Simulation summary

Compound & Space group & Case & Theory & Remark & Result \\
\hline
Mo$_2$S$_6$Ta & P6$_3$/mcm & - & PBEsol with the coupling to phonons & - & Sommerfeld coefficient γ 11.24 mJ/(mol K²) \\
CuRuZn$_4$ & Amm2 & - & r2SCAN meta-GGA & - & spin polarisation of the current, negative for the minority spin 0.00 %; lowest plasma frequency of any direction 4.98 eV; highest plasma frequency of any direction 5.25 eV; resistivity times mean free path 11.0 10⁻¹⁶ Ω m²; resistivity times mean free path, along the best axis 10.2 10⁻¹⁶ Ω m²; resistivity times mean free path, along the worst axis 11.5 10⁻¹⁶ Ω m² \\
O$_8$S$_2$Te & C2 & - & r²SCAN+rVV10 & - & net magnetic moment 0.00 μB per atom \\
Hf4Zr6Rh9AuSn2Bi8 & P-4 & temperature: 900, bands: hse06, carriers: electrons, doping: 19 & strained cells' stresses (r²SCAN) & - & longitudinal modulus, as AMSET was given it 209 GPa \\
C15b Laves phase Cu$_4$MgSn & - & - & r2SCAN meta-GGA & - & formation energy -0.12 eV per atom \\
InBr & Cmcm & - & Meep, on r²SCAN with the gap of HSE06 & - & wire-grid extinction ratio at 193 nm 13.1 dB; wire-grid transmittance at 193 nm 25 % \\
NiRh$_3$Si$_8$ & Pm-3m & - & r²SCAN, for the best-conducting or the mean polarisation & above a zero of ε1 at 0.57 eV that is too damped to count & energy of the lowest plasmon for the best-conducting or the mean polarisation 20.56 eV \\
B2PN & I-42d & - & r2SCAN meta-GGA & - & formation energy -0.46 eV per atom \\